Computed values

According to r2SCAN meta-GGA, potassium in place of an tantalum atom in amorphous Ir45Ta55 (mean across local environments, one per site) (remark: a learned potential made the glass) has a Bader charge of K of 0.53 e, a Bader volume of K of 13.8 Å³, a magnetic moment of K of 0 μB and a distance from K to its nearest atom of 2.75 Å. At the r2SCAN meta-GGA level, an excess bromine atom in a-Ta2N (in one cell, at the highest saddle of the easiest endless path, with nearby atoms Ta 2.42, Ta 2.43, Ta 2.56, N 2.66, Ta 2.67, N 2.72, N 2.73, Ta 2.76, Ta 2.95 Å away) (remark: a learned potential made the glass; no mode is imaginary here, as the unstable one also moves the host) shows a vibrational frequency of Br in the fixed host (lowest of three modes) of 67 cm⁻¹, a vibrational frequency of Br in the fixed host (middle of three modes) of 216 cm⁻¹ and a vibrational frequency of Br in the fixed host (highest of three modes) of 313 cm⁻¹. At the HSE06 hybrid DFT level, a near-interface Ge dangling bond backed by three Ge, GeO2 on Ge(111) (1.0 Å into the Ge from interface 1, total charge 0, reaction: Ge• + H2 → Ge-H + H) (remark: one path at one site in one model; may include a change elsewhere in the stack; not checked against measurements) shows a reaction energy from separated reactants to separated products of 1.48 eV. According to HSE06 on r2SCAN geometries, KTO (No. 221) (cubic perovskite, (001)[110] shear, remaining stress components relaxed) (remark: past the first instability in r2SCAN; on a coarse k-mesh that may miss the band edges) has a band gap (at r2SCAN's highest stress) of 1.01 eV. At the r2SCAN ΔSCF on r2SCAN+rVV10 geometries level, a surface Zn atom (bonded to 3 O, and to C of the adsorbate; 1.0 Å below the adsorbate-free surface's top heavy atom) beside reacted AlEt3 (split into C4H10Al (on O) and C2H5 (on Zn)) on hydroxylated wurtzite ZnO(0001) (5.6 bridging OH/nm²) (adsorbed at a surface density of 0.92 × 10¹⁴ per cm²) (remark: its lab check passed, but had no case like this; the slab has an unscreened polarization field; the slab's own field lowers the top's lines by roughly 0.2 eV against the substrate's; its calibration, in a metal, may not carry over; other products may be lower) shows a core-level Zn 2p3/2 binding energy (from the vacuum level of the adsorbate-free surface, calibrated to one measured line) of 1023.74 eV. According to RPBE//rev-vdW-DF2, an atomic Br adsorbate on the Si termination of Mo3Si(110) after preadsorption of O to an areal density of 11.8 atoms/nm² (1.35 nm² surface supercell) (remark: the same calculation in rev-vdW-DF2 missed its lab check on clean surfaces; the surface itself rearranges; the layer has a lower arrangement that the search missed) has an adsorption energy (negative if bound) of -2.27 eV. At the level of a mean-field microkinetic model on RPBE//rev-vdW-DF2 (worse than guessing on published processes), thermal atomic layer deposition of NiSi from Ni(EtCp)2 and SiH2Cl2 (pulsed in that order) on NiSi(111) terminated by both Ni and Si (doses: 10 Pa for 2 s then 100 Pa for 10 s, with 5 s purges) (remark: this model missed its lab check; growth from the precursor alone may be false; the model has no sink for the precursor's carbon, so any that stays limits growth; no growth of NiSi; that may be false, as this functional puts deposition too far uphill) shows a net Ni growth per cycle (100 °C) of 0.00 atoms/nm², a net Si growth per cycle (100 °C) of 0.00 atoms/nm², a net Ni growth per cycle (200 °C) of 0.00 atoms/nm², a net Si growth per cycle (200 °C) of 0.00 atoms/nm², a net Ni growth per cycle (300 °C) of 0.00 atoms/nm² and a net Si growth per cycle (300 °C) of 0.00 atoms/nm². According to transition-state theory on r2SCAN+rVV10, the reaction Si-N + H2 → Si-H + H-N of one molecule with one Si-N bond in amorphous Si4O5N2 (at one 1.74 Å bond picked as typical, with the attacked Si bonded to 2 O and 2 N, and the leaving N to 3 Si at angles of 115° and 126° to the bond) (remark: not checked against measurements; a learned potential made the glass; the highest of 3 saddles; rough, as the saddle's unstable mode wasn't resolved; no tunnelling or back reaction) has a log10 of the prefactor in s⁻¹ (including the zero-point term, 900 °C) of 11.0. According to DD-r2SCAN + one-dimensional multiphonon theory with HSE06 coupling, the Al–Ge complex (AlSi–GeSi) in alpha-quartz silica (M_tot = 1 μ_B at q = 0, M_tot = 0 μ_B at q = -1) (remark: from an extrapolated curve; depends on where the coupling is taken; such values missed their lab check badly, and real capture can be far faster) has a direct multiphonon capture cross-section at 300 K (hole capture at charge -1) of 1.3e-16 cm². According to r2SCAN meta-GGA, an α-In2Se3-type monolayer of Al2Se2Te (Se-Al-Se-Al-Te from the bottom) (the polar form is the one with its fourfold metal below, uniform polarization reversal at fixed lattice) (remark: not checked against measurements) has a switching barrier (from the polar form) of 235.74 meV per 5-atom cell and a switching barrier (back from the reversed form) of 155.46 meV per 5-atom cell. At the r2SCAN+rVV10 level, one Au adatom on Si(111):Cl (one Cl on each surface Si) shows a distance to the nearest Si atom (at the easiest hop's saddle) of 2.25 Å, a height above the clean surface's outermost atom (at the easiest hop's saddle) of -0.49 Å and a magnitude of its Hirshfeld spin moment (at the easiest hop's saddle) of 0.21 μB. At the r2SCAN meta-GGA level, a Zn atom (bonded to 4 O; 3.79 Å from the defect) at interstitial H (charge -1; as a hydroxyl; nearest metals Ga at 2.4 Å, Zn at 2.4 Å, Zn at 2.8 Å, Zn at 3.0 Å and Zn at 3.1 Å) in a-GaZnO (Ga:Zn = 1:5) (remark: such values missed their lab check; a learned potential made the glass; metals trap two of the electrons, and in HSE06 such forms are almost never as stable as charge +1; includes a lasting rearrangement of the glass) shows a quadrupole coupling C_Q of ⁶⁷Zn of 18.4 MHz and a field-gradient asymmetry η of 0.54. At the rev-vdW-DF2 level, the reaction Al(N(CH3)2)2(iPr-amd)* → Al(N(CH3)2)2* + iPr-amd* on Al-terminated Ni2Al3(10-11) (iPr-amd: N,N'-diisopropylacetamidinate) (remark: this method missed its lab check) shows an activation barrier from the adsorbed reactant of 1.27 eV and an energy of the transition state relative to the gas-phase reactant of -1.25 eV. At the LAK with a full core hole on r2SCAN geometries level, an O atom (neighbours Zn at 1.94 Å (which has 4 O), Zn at 1.96 Å (4 O), In at 2.10 Å (5 O), Zn at 2.15 Å (4 O)) in a-InZnO (In:Zn = 1:3) (defect-free, melt-quenched sample 6, broadened by 1 eV, energy scale aligned to the experimental peak of ZnO) (remark: such values missed their lab check; a learned potential made the glass) shows an onset of the O K-edge absorption (where the cross-section reaches 0.25 Mb) of 531.77 eV, a centroid of the O K-edge absorption (over 528 to 548 eV) of 538.45 eV, a peak energy of the O K-edge absorption (1st of 4 peaks) of 534.7 eV, a peak energy of the O K-edge absorption (2nd of 4 peaks) of 537.0 eV, a peak energy of the O K-edge absorption (3rd of 4 peaks) of 541.1 eV and a peak energy of the O K-edge absorption (4th of 4 peaks) of 546.8 eV. According to HISS, a Si₂Ge≡Ge• centre near the SiO2/relaxed Si0.5Ge0.5(001) interface (0.9 Å into the Si0.5Ge0.5 from interface 1, total charge 0, reaction: Ge• + NH3 → Ge-NH2 + H) (remark: one path at one site in one model; the bonds that change differ from those named; the released atom ends up bonded, not free; not checked against measurements) has an energy of the transition state relative to the neutral dangling bond alone and NH3 in the gas of 1.24 eV and an energy of the final state relative to the neutral dangling bond alone and NH3 in the gas of 1.05 eV. According to rev-vdW-DF2, Rh substituting for one Ru atom at a depth of 0.3 Å in Ru(10-11) (remark: this method missed its lab check on pure metals) has a substitution energy (Rh taken from solid Rh, Ru returned to solid Ru) of -0.38 eV and a segregation energy (from the like site 4.4 Å deep, negative if this site is favored) of -0.35 eV. At the r2SCAN+rVV10 level, amorphous HfO2 with F (rearranged, 6.7 HF adsorbed per nm²) (surface unit cell of 1.20 nm²) (remark: a rebuilt layer, which a real surface needn't reach; from a provisional projection; one patch of a glass that a learned potential made) shows a mean ICOHP of the intact back bonds to Hf after the modification (surface O bonded to 1 H of the added atoms) of -3.29 eV. According to r2SCAN+rVV10, the reaction O(surface) + F2(g) → 2 F(surface) + 1/2 O2(g) on initially bare α-Al2O3(1-102), after replacing 0.8 O per nm² by 2 F each (1.22 nm² cell) (remark: not checked against measurements) has a mean reaction energy (from zero up to this coverage) of -5.33 eV. According to RPBE, interstitial C at the coincidence interface of Si-terminated CoSi2(111) with β-Si3N4(0001) (one solute atom per 0.49 nm², matched at 4:1 surface cells, rotated by 0°, Si3N4 strained by -1.2% and -1.2%) (remark: not checked against measurements; an idealized interface, with no sites tried inside the Si3N4; it's nearly two separate defects in one place; depends on the coverage, as the cell is narrow) has a segregation energy from its most stable form, which pushes one Co off its site into an interstice, in bulk CoSi2 (negative if bound) (most stable site) of -0.92 eV. According to ωB97M-V//ωB97X-D3(BJ), the gas-phase dissociative ionization e⁻ + Ti(OMe)4(NHMe2) → Ti(OMe)3(NHMe2)⁺ + OCH3 + 2 e⁻ (remark: not checked against measurements) has a thermochemical threshold energy at 0 K of 8.64 eV. According to dielectric-dependent range-separated hybrid r2SCAN, a single Ta-for-W substitution in a freestanding 2H-WS2 monolayer strained in plane to ε_xx = ε_yy = +2% (remark: a charge is only barely stable) has a most stable charge with Fermi level in mid gap of -1 e, a highest stable charge of 1 e and a lowest stable charge of -1 e. At the r2SCAN meta-GGA level, an O atom (bonded to 4 In; to 4 In and 1 Zn without the defect; 3.51 Å from the defect) at an O vacancy holding one H (charge -1; as H on metal; the missing O was bonded to 2 In and 2 Zn; nearest metals In at 1.7 Å, In at 2.0 Å, Zn at 2.3 Å, Zn at 2.9 Å and Ga at 3.6 Å) in amorphous In-Ga-Zn-O (In:Ga:Zn = 5:1:3) (remark: not checked against measurements; a learned potential made the glass; it may ionize in a larger cell; metals trap two of the electrons, and in HSE06 such forms are almost never as stable as charge +1; without the cell's charged background, about 0.2 eV higher per unit of positive charge; with the core hole its sign may differ) shows an initial-state O 1s binding-energy shift (relative to its element's mean in the defect-free film) of -0.08 eV and an initial-state O 1s binding-energy shift (relative to the same atom without the defect) of -0.44 eV. At the HSE06 on r2SCAN geometries level, an O atom (bonded to 2 In and 2 Zn; 2.52 Å from the defect) at an O vacancy holding two H (charge 0; as two H on metals; the missing O was bonded to 3 In and 1 Zn; nearest metals In at 2.0 Å, Zn at 2.3 Å, In at 2.5 Å, In at 2.5 Å and Zn at 2.6 Å) in amorphous In-Ga-Zn oxide (In:Ga:Zn = 2:1:3) (remark: such values missed their lab check; a learned potential made the glass) shows a quadrupole coupling C_Q of ¹⁷O of -2.18 MHz. According to RPBE//r2SCAN+rVV10, the removal of one surface atom as GaBr3(g) on GaN(0001), with OH on three in four of the top Ga atoms and H2O on the rest, after replacing 5.7 OH per nm² by Br (1.05 nm² cell) (remark: not checked against measurements; a rebuilt layer, which a real surface needn't reach; an upper bound; the polar slab has an unscreened field; the starting surface has a lower form) has a removal energy (at the easiest site found, with any ligands taken from the surface) of 3.76 eV.